Calculated properties

We ran DFT (LDA) on OSe3Zn2 (Pn-3m) (remark: doubtful: the cell and its end members may not have kept one structure) and found that its ΔH_mix relative to ZnO2 (Fm-3m) and ZnSe2 (Fm-3m) is 165.8 meV/atom.
We ran MACE-MPA-0 (machine-learned potential) on O3SeZn2 (Pn-3m) (remark: doubtful: the cell and its end members may not have kept one structure) and found that its ΔH_mix relative to ZnO2 (Fm-3m) and ZnSe2 (Fm-3m) is 150.9 meV/atom.